Simulation summary

| Compound | Symmetry | System | Method | Result |
|---|---|---|---|---|
| theta-MnN | - | point defect In_{Mn}, 1 in every 16 substituted | PBEsol+DMFT | maximum long-time d-shell magnetic moment in the paramagnetic phase 3.859 Bohr magnetons; maximum equal-time d-shell moment 4.014 Bohr magnetons |
| Sc3GeS2 | Immm | (001) surface, 22.3 Å film | DFT-r2SCAN | mean distance to the closest neighbouring atom 2.630 Å; height difference between the highest and lowest nuclei in the film 20.81 Å; shortest interatomic distance 2.549 Å |
| Ca3Pt7Zn2 | C2/m | point defect Ag_{Zn}, 1 in every 6 substituted | DFT-HSE06 | near-Fermi-level density of states (DOS, window half-width ≈ 0.4 eV) 0.393 states/eV per atom |
| Ag3Cu4 | R-3m | - | DFT-r2SCAN | mean atomic volume 14.1 Å³/atom |